DFT results

Ba1 Pd2 Sn2 (C2/m) was studied in PBEsol (remark: without LO-TO splitting), where its ω_max(Γ) equals 185 cm-1.
Within PBEsol, B4 Sc3 (Immm) is found to have a lowest zone-center optical phonon frequency (negative if imaginary) of 200.9 cm-1, a dimensionless electron–phonon coupling λel-ph of 0.346 and an electronic mean free path ℓ at 300 K of 5.560 nm.
Br1 Te1 Tl3 (C2/m) (+3% biaxial strain in the (100) plane) was studied in r2SCAN, where its lowest zone-center optical phonon frequency (negative if imaginary) equals 16.04 cm-1.
Co3 Cs2 K1 Se6 (C2/m) (-1.2% biaxial strain in the (100) plane) was studied in PBEsol, where its lowest zone-center optical phonon frequency (negative if imaginary) equals 52.28 cm-1.